Calculations on Hf$_{4}$Ni$_{7}$PdSn$_{4}$ (P$\bar{4}$3m) with DFT (PBEsol) yield a heat of formation of -0.55 eV per atom.

With DFT (PBEsol), we obtain for a neutral Sc-on-La antisite in LaSc2O4 (Fd-3m) (56-atom cell) a D(E) averaged from about 0.4 eV below to about 0.4 eV above E$_{F}$ of 0.406 states/eV per atom.

With DFT (PBEsol), we obtain for the (110) facet of ZrAgZn$_{2}$ (Fm$\bar{3}$m) (4.5-Å-thick slab) a surface energy γ of 1.34 J/m².

With vdW-DF3-opt1, we obtain for a neutral Hf monovacancy (14-fold site) in Hf$_{4}$CuZn$_{3}$ (P4/mmm) (32 atoms/cell) a D(E) averaged from about 0.4 eV below to about 0.4 eV above E$_{F}$ of 0.767 states/eV per atom.